DFT results

intermetallic IrCu₃Al₆, thin (112̄0)-oriented layer, ≈8 Å thick, Al → Ga substitution at the outermost Al sites
functional: r2SCAN
electron work function: 4.75 eV

Hf₂CSe [No. 160], Zr atom occupying a Hf lattice site (site 1 of 2), 1 of 14 replaced
functional: r2SCAN
electronic density of states near the Fermi level (within about 0.4 eV): 0.165 states/eV per atom

potassium gold iodide (K₅AuI₄) [No. 139], (110) surface plane, 13.9 Å slab
functional: PBEsol
conduction band minimum below the vacuum level: 2.15 eV

Ti2CGe [R-3m]
functional: MS-PBEl
electronic density of states near the Fermi level (within about 0.4 eV): 0.516 states/eV per atom

intermetallic Sc₄IrNiCu₂ [No. 166], neutral Sc on the Cu site, supercell of 32 atoms
functional: HSE06
electronic density of states near the Fermi level (within about 0.4 eV): 0.532 states/eV per atom

Sn₂SSe₂Te [No. 12], neutral Se vacancy defect, 24-atom simulation cell, with respect to the elemental phases
functional: LDA
formation enthalpy: 1.01 eV

intermetallic CaPb(110) surface [No. 123], 12.6 Å slab
functional: LDA
remark: doubtful
electronic density of states near the Fermi level (within about 0.2 eV): 0.646 states/eV per atom

intermetallic Au₂Cu₃(101) surface [No. 139], 9.0 Å slab
functional: r2SCAN
electronic density of states near the Fermi level (within about 0.2 eV): 0.271 states/eV per atom